Simulation summary

HSE06 hybrid DFT run on InGa4P2As3 (R3m, No. 160), -2.4% (0001) biaxial strain (remark: without LO-TO splitting) finished: highest zone-center phonon frequency = 388 cm⁻¹
HSE06 hybrid DFT run on PtNiCu2 (Pmm2, No. 25) finished: volume = 12.9 Å³ per atom